Calculations on Sn2SbO6 (P42/mnm) with r²SCAN yield a contrast of the reflectance between polarisations at 555 nm of 4 points.

Calculations on trigonal C₂Cl₂Zr₃ (P3̄m1, No. 164) with r²SCAN yield a contrast of the reflectance between polarisations at 555 nm of 5 points.

With r²SCAN, we obtain for trigonal Ga₆N₅ (P3m1, No. 156) a contrast of the reflectance between polarisations at 555 nm of 21 points.

With r²SCAN, we obtain for orthorhombic CO₂Sc₃ (Immm, No. 71) a contrast of the reflectance between polarisations at 555 nm of 7 points.

With r2SCAN+rVV10, we obtain for monoclinic CuMg₂Se₆ (P2₁/c, No. 14) a contrast of the reflectance between polarisations at 555 nm of 10 points.

With r²SCAN, we obtain for Sr3Hg2H4 (I4/mmm) a contrast of the reflectance between polarisations at 555 nm of 27 points.